First-principles data

- tetragonal GaAuSe₂ (space group I4̄2d): r2SCAN density 7.184 g/cm³, mean distance to the nearest neighbour 2.479 Å, lattice constant a 5.914 Å, lattice constant c 11.22 Å, mean distance from Se to its 4 nearest neighbours 2.521 Å
- tetragonal Zr₅NbN₆ (space group P4/mmm): PBEsol density 7.569 g/cm³, mean distance to the nearest neighbour 2.240 Å, lattice constant a 3.197 Å, lattice constant c 13.59 Å, mean distance from the Nb site to its 6 nearest neighbours 2.256 Å
- Sc4InN5 (space group Immm): PBEsol density 5.276 g/cm³, mean distance to the nearest neighbour 2.223 Å, lattice constant a 3.198 Å, lattice constant b 4.512 Å, lattice constant c 15.91 Å, mean distance from the In site to its 6 nearest neighbours 2.299 Å
- InHf4N4 (space group I4/m): r2SCAN density 11.47 g/cm³, mean distance to the nearest neighbour 2.239 Å, lattice constant a 7.609 Å, lattice constant c 4.426 Å, mean distance from the In site to its 4 nearest neighbours 2.909 Å
- monoclinic ZnAsS₃ (space group C2/m): r²SCAN+D3(BJ) density 3.801 g/cm³, mean distance to the nearest neighbour 2.236 Å, lattice constant a 6.065 Å, lattice constant b 10.52 Å, lattice constant c 6.793 Å, β of the conventional cell 107.5 °
- rhombohedral AlCuSr₂ (space group R3m): r2SCAN density 3.191 g/cm³, mean distance to the nearest neighbour 2.925 Å, lattice constant a 4.413 Å, lattice constant c 24.60 Å, mean distance from the Cu site to its 3 nearest neighbours 2.548 Å
- tetragonal Zn₄Au₂PtRh₅ (space group I4/mmm): r2SCAN density 13.27 g/cm³, mean distance to the nearest neighbour 2.603 Å, lattice constant a 4.203 Å, lattice constant c 19.35 Å, mean distance from Pt to its 12 nearest neighbours 2.728 Å, mean distance from Rh to its 12 nearest neighbours 2.765 Å
- tetragonal ZnAgCuSiTe₄ (space group I4̄): HSE06 density 5.647 g/cm³, mean distance to the nearest neighbour 2.596 Å, lattice constant a 6.078 Å, lattice constant c 12.34 Å, mean distance from Cu to its 4 nearest neighbours 2.589 Å, mean distance from Ag to its 4 nearest neighbours 2.754 Å
- Sr2SiO4 (space group P21/m): r2SCAN density 4.284 g/cm³, mean distance to the nearest neighbour 1.882 Å, lattice constant a 5.542 Å, lattice constant b 5.695 Å, lattice constant c 6.951 Å, β of the conventional cell 109.1 °; vs measured: Sr2SiO4 (orthorhombic, Pnma): density 4.506 g/cm³
- MgSnCu3Ag (space group R3m): r2SCAN density 7.861 g/cm³, mean distance to the nearest neighbour 2.655 Å, lattice constant a 5.011 Å, lattice constant c 12.87 Å, mean distance from the Sn site to its 16 nearest neighbours 3.021 Å
- CuInSn (space group P2/m): PBEsol (remark: doubtful) density 8.130 g/cm³, β of the conventional cell 106.2 °
- monoclinic Cs₂H₂S (space group C2/c): r2SCAN density 3.647 g/cm³, mean distance to the nearest neighbour 2.330 Å, lattice constant a 10.13 Å, lattice constant b 5.747 Å, lattice constant c 10.04 Å, β of the conventional cell 110.9 °
- tetragonal PbTe₂ (space group I4/mcm): r2SCAN density 7.570 g/cm³, mean distance to the nearest neighbour 2.990 Å, lattice constant a 7.051 Å, lattice constant c 8.162 Å, mean distance from the Te site to its first shell of neighbours 2.783 Å
- orthorhombic AuCu₂La₄Ge (space group Pmm2): PBEsol density 7.895 g/cm³, mean distance to the nearest neighbour 2.884 Å, lattice constant a 4.153 Å, lattice constant b 4.337 Å, lattice constant c 11.12 Å, mean distance from Au to its 9 nearest neighbours 3.051 Å
- tetragonal In₂Pt₂CdMg (space group P4̄m2): r2SCAN density 9.794 g/cm³, mean distance to the nearest neighbour 2.744 Å
- tetragonal CdAgCuGeTe₄ (space group I4̄): r2SCAN density 5.924 g/cm³, mean distance to the nearest neighbour 2.636 Å, lattice constant a 6.310 Å, lattice constant c 12.20 Å, mean distance from Cu to its 4 nearest neighbours 2.563 Å, mean distance from Ag to its 4 nearest neighbours 2.765 Å
- Cd3Mg4S6Se (space group R3m): r2SCAN density 3.442 g/cm³, mean distance to the nearest neighbour 2.481 Å, lattice constant a 4.099 Å, lattice constant c 70.22 Å, mean distance from the Mg site to its 4 nearest neighbours 2.490 Å
- monoclinic Ba₅AsP₇ (space group Cm): r2SCAN density 4.112 g/cm³, mean distance to the nearest neighbour 2.596 Å, lattice constant a 7.672 Å, lattice constant b 13.09 Å, lattice constant c 8.271 Å, β of the conventional cell 107.9 °
- hexagonal HgBaO₂ (space group P6₃/mmc): r2SCAN density 6.420 g/cm³, mean distance to the nearest neighbour 2.161 Å, lattice constant a 4.122 Å, lattice constant c 13.01 Å, mean distance from the Ba site to its 6 nearest neighbours 2.697 Å
- monoclinic ZnCaBa₂C₄O₁₂ (space group Pm): r2SCAN density 4.077 g/cm³, mean distance to the nearest neighbour 1.515 Å, lattice constant a 6.653 Å, lattice constant b 5.104 Å, lattice constant c 7.818 Å, β of the conventional cell 107.9 °
- VCu2Pd (space group I4/mmm): r2SCAN density 9.272 g/cm³, mean distance to the nearest neighbour 2.591 Å, lattice constant a 3.665 Å, lattice constant c 15.17 Å, mean distance from Cu to its 12 nearest neighbours 2.611 Å, mean distance from Pd to its 12 nearest neighbours 2.622 Å
- Hg3SSeTe (space group Cm): r2SCAN density 7.710 g/cm³, mean distance to the nearest neighbour 2.634 Å, lattice constant a 14.61 Å, lattice constant b 4.409 Å, lattice constant c 6.202 Å, β of the conventional cell 115.0 °
- hexagonal InAlO₃ (space group P6₃/mmc): HSE06 density 5.350 g/cm³, mean distance to the nearest neighbour 2.034 Å, lattice constant a 3.335 Å, lattice constant c 12.23 Å, mean distance from the Al site to its 6 nearest neighbours 2.107 Å
- monoclinic Zr₃Se₂SH₃Cl₃ (space group Cm): r²SCAN+D3(BJ) density 4.493 g/cm³, mean distance to the nearest neighbour 2.341 Å, lattice constant a 6.108 Å, lattice constant b 10.58 Å, lattice constant c 6.861 Å, β of the conventional cell 107.2 °